Calculations on the complex formed by the H interstitial and F incorporated on the O sublattice in monoclinic Ga2O3 (q = 0, 3-fold coordinated O site, host O–Ga bond lengths 1.84–1.94 Å) with DFT (r2SCAN) (remark: such values missed their lab check) yield an O 1s binding energy shift from the defect-free crystal in the initial-state approximation, for one atom 2.6 Å from the defect centre (lower value of 2 site types at this distance) of -0.60 eV, an average initial-state O 1s core-level shift (CLS, binding-energy scale) from pristine bulk for 2 atoms in the shell 2.6 Å from the defect center, higher in value of the shell's 2 environments of -0.17 eV, an O 1s binding energy shift relative to defect-free bulk in the initial-state approximation (single atom 2.8 Å from the defect centre) of -0.21 eV, an O 1s binding energy shift from the defect-free crystal in the initial-state approximation, for one atom 2.9 Å from the defect centre (lower value of 2 site types at this distance) of 0.07 eV, an O 1s BE(defective) − BE(pristine), initial state only, single atom, higher-valued of 2 kinds of site at 2.9 Å from the defect centre of 0.25 eV and an O 1s binding energy shift relative to defect-free bulk in the initial-state approximation (single atom 3.3 Å from the defect centre) of 0.23 eV.
With DFT (r2SCAN), we obtain for interstitial H in cubic Y2O3 [Ia-3] (charge +1) (remark: such values missed their lab check) an O 1s binding energy shift relative to defect-free bulk in the initial-state approximation (single atom 1.0 Å from the defect centre) of 2.08 eV, an O 1s binding energy shift relative to defect-free bulk in the initial-state approximation (single atom 1.9 Å from the defect centre) of 0.53 eV, an initial-state chemical shift of the O 1s binding energy with respect to the defect-free host, averaged over 2 atoms located 2.8 Å from the center of the defect of 0.30 eV, an O 1s binding energy shift relative to defect-free bulk in the initial-state approximation (single atom 3.0 Å from the defect centre) of 0.26 eV, an O 1s binding energy shift relative to defect-free bulk in the initial-state approximation (single atom 3.4 Å from the defect centre) of 0.21 eV and an O 1s binding energy shift relative to defect-free bulk in the initial-state approximation (single atom 3.6 Å from the defect centre) of 0.27 eV.
Calculations on the complex formed by P incorporated on the Si sublattice and Ge incorporated on the Si sublattice in α-quartz SiO2 (charge state +1) with DFT (r2SCAN) (remark: such values missed their lab check) yield an O 1s binding energy shift relative to defect-free bulk in the initial-state approximation (single atom 2.9 Å from the defect centre) of 1.20 eV, a Si 2p binding energy shift relative to defect-free bulk in the initial-state approximation (single atom 3.4 Å from the defect centre) of 1.31 eV, a Si 2p binding energy shift relative to defect-free bulk in the initial-state approximation (single atom 3.5 Å from the defect centre) of 0.71 eV, a Si 2p binding energy shift from the defect-free crystal in the initial-state approximation, for one atom 3.8 Å from the defect centre (lower value of 2 site types at this distance) of 0.69 eV, a Si 2p BE(defective) − BE(pristine), initial state only, single atom, higher-valued of 2 kinds of site at 3.8 Å from the defect centre of 1.29 eV and a Si 2p binding energy shift relative to defect-free bulk in the initial-state approximation (single atom 4.1 Å from the defect centre) of 1.27 eV.
Calculations on Sn on In's site next to a vacancy of Ga in InGaZnO4 [P2/m] (Ga and Zn ordered in rows, charge -2, on the In site with 6 O at 2.17 to 2.23 Å) with DFT (r2SCAN) (remark: such values missed their lab check) yield an O 1s binding energy shift relative to defect-free bulk in the initial-state approximation (single atom 4.3 Å from the defect centre) of -1.24 eV.
Calculations on Br incorporated on the O sublattice in monoclinic HfO2 (q = +1, 3-fold coordinated O site, host O–Hf bond lengths 2.04–2.14 Å) with DFT (r2SCAN) (remark: such values missed their lab check) yield an O 1s BE(defective) − BE(pristine), initial state only, single atom, higher-valued of 2 kinds of site at 4.4 Å from the defect centre of 0.60 eV and an O 1s binding energy shift relative to defect-free bulk in the initial-state approximation (single atom 4.5 Å from the defect centre) of 0.38 eV.
With DFT (r2SCAN), we obtain for the complex formed by an O monovacancy and Al incorporated on the Ti sublattice in anatase TiO2 [#141] (charge state +1) (remark: such values missed their lab check; HSE06 may give another structure) an O 1s binding energy shift relative to defect-free bulk in the initial-state approximation (single atom 1.7 Å from the defect centre) of -0.01 eV, an initial-state chemical shift of the O 1s binding energy with respect to the defect-free host, averaged over 2 atoms located 2.0 Å from the center of the defect of -0.20 eV, an O 1s binding energy shift relative to defect-free bulk in the initial-state approximation (single atom 2.3 Å from the defect centre) of -0.22 eV, an O 1s binding energy shift relative to defect-free bulk in the initial-state approximation (single atom 2.8 Å from the defect centre) of -0.13 eV, an O 1s binding energy shift relative to defect-free bulk in the initial-state approximation (single atom 3.0 Å from the defect centre) of 0.29 eV and an O 1s BE(defective) − BE(pristine), initial state only, 2-atom mean for the lower-valued of 2 kinds of site at 3.5 Å from the defect centre of 0.02 eV.
With DFT (r2SCAN), we obtain for the complex formed by the F interstitial and Al incorporated on the Zr sublattice in baddeleyite (ZrO2) (q = -2, 3-fold coordinated O site, host O–Zr bond lengths 2.05–2.16 Å) (remark: such values missed their lab check) an O 1s binding energy shift relative to defect-free bulk in the initial-state approximation (single atom 1.6 Å from the defect centre) of -1.08 eV, an O 1s binding energy shift relative to defect-free bulk in the initial-state approximation (single atom 2.0 Å from the defect centre) of -0.48 eV, an O 1s binding energy shift relative to defect-free bulk in the initial-state approximation (single atom 2.1 Å from the defect centre) of -0.36 eV, an O 1s binding energy shift relative to defect-free bulk in the initial-state approximation (single atom 2.6 Å from the defect centre) of -0.59 eV, an O 1s binding energy shift relative to defect-free bulk in the initial-state approximation (single atom 3.0 Å from the defect centre) of -0.70 eV and an O 1s binding energy shift relative to defect-free bulk in the initial-state approximation (single atom 3.1 Å from the defect centre) of -0.53 eV.
With DFT (r2SCAN), we obtain for N incorporated on the O sublattice in zircon-type HfSiO4 (charge state -1) (remark: such values missed their lab check) an O 1s binding energy shift relative to defect-free bulk in the initial-state approximation (single atom 4.2 Å from the defect centre) of -0.52 eV.